Compound & Symmetry & System & Theory & Remark & Substitution energy E_sub [eV] \\
\hline
CsMg4P2As & P4/mmm & point defect Te_As, sublattice concentration 1/4 & DFT-PBEsol & - & 0.9 \\
La2Cu2O5 & Pbam & point defect Ta_Cu, sublattice concentration 1/8 & r2SCAN-L & doubtful: it includes the strain energy of another functional's geometry & -5.3 \\
luzonite Cu3AsS4 & - & point defect C_S, sublattice concentration 1/16 & MACE-MPA-0 (machine-learned potential) & - & 3.1 \\
Ba3Pd4Zn4 & I-42m & point defect Au_Zn, sublattice concentration 1/12 & AM05 & doubtful: it includes the strain energy of another functional's geometry & -0.3 \\
Y7Au2Te2 & Imm2 & point defect Al_Au, sublattice concentration 1/6 & DFT-PBEsol & - & 1.1 \\
cubic ScN & - & point defect Mo_Sc, sublattice concentration 1/16 & DFT-PBEsol & - & 2.7 \\
In3Al3P5Sb & P3m1 & Pb substituting for Al (site 2 of 3), 1 in 12 & PET-OMAD-S (machine-learned potential) & - & 1.7 \\
KB3S5 & P1 & point defect Ga_B (site 2 of 3), sublattice concentration 1/12 & DFT-PBEsol & - & 0.0 \\
BaBr2F8 & I-4 & point defect O_F (site 2 of 4), sublattice concentration 1/32 & DFT (LDA) & doubtful: it includes the strain energy of another functional's geometry & 2.3 \\
H2VSeO5 & P-1 & point defect S_O (next to 1 Se and 2 V), sublattice concentration 1/20 & r2SCAN+D3(BJ) & - & 2.9 \\
Ru2B3 & P63/mmc & point defect Os_Ru, sublattice concentration 1/16 & DFT (r2SCAN) & - & 0.2 \\
Ti2GaC MAX phase & - & point defect Sc_Ti, sublattice concentration 1/16 & DFT (r2SCAN) & - & 0.5 \\
Co2AlSi2 & P-3m1 & point defect Sb_Al, sublattice concentration 1/6 & SCAN+rVV10 & doubtful: it includes the strain energy of another functional's geometry & 2.5 \\
SnSi6C2Ge5 & P1 & point defect As_Ge (site 1 of 5), sublattice concentration 1/10 & hybrid DFT (HSE06) & - & 0.3 \\
La9Al3O2 & P-3m1 & point defect N_O, sublattice concentration 1/4 & DFT-PBEsol & - & 2.7 \\
La3In5 & Cmcm & Ge substituting for In (site 3 of 3), 1 in 20 & PET-OMAD-S (machine-learned potential) & - & -0.7 \\